1. C2H4* + O* → CH2CH* + OH* on Rh(100): r2SCAN+rVV10//rev-vdW-DF2 (remark: not checked against measurements) reaction energy for separately adsorbed reactants and products -0.29 eV
2. Ni(CH3CH(CH3)NC(CH3)NC(CH3)CH3)* → Ni* + CH3CH(CH3)NC(CH3)NC(CH3)CH3* on the Al-terminated NiAl(100) surface: RPBE//rev-vdW-DF2 (remark: this method puts whole depositions too far uphill) reaction energy for separately adsorbed reactants and products -0.24 eV
3. CH3CH2I* → CH3CHI* + H* on Ir(111) at a MeCp precoverage of 1.9 nm⁻², slab cell with a surface area of 1.61 nm²: r2SCAN+rVV10//rev-vdW-DF2 (remark: not checked against measurements) reaction energy for separately adsorbed reactants and products -0.33 eV
4. OH-terminated α-cristobalite SiO2(101) with 4.9 OH nm⁻² as single silanols, reaction O-GaMe2* + AcOH → O-GaMe(OAc)* + CH4 (co-reactant's ligand exchange; following O-H* + GaMe3 → O-GaMe2* + CH4; the grafted Ga is bonded to one O and one OH of the surface), A_cell = 1.63 nm²: HSE06-D3(BJ)//r2SCAN+rVV10 (remark: not checked against measurements) overall reaction energy ΔE (isolated reactants → isolated products) -1.32 eV, reaction energy at the best site found, after byproduct desorption and relative to the separated reactants -1.52 eV, energy of reaction with all products still adsorbed, relative to the isolated reactants -1.15 eV